Computed values

Formula & Space group & Theory & Density [g/cm³] & Energy above competing phases [meV/atom] \\
\hline
Tm2SiO5 & No. 14 & DFT (r2SCAN) & 7.67 & 16 \\